CaBi₃O₆ (calcium bismuth oxide) in R-3 was studied in r2SCAN, for the best-conducting or the mean polarisation, where its energy of the lowest plasmon for the best-conducting or the mean polarisation equals 1.72 eV.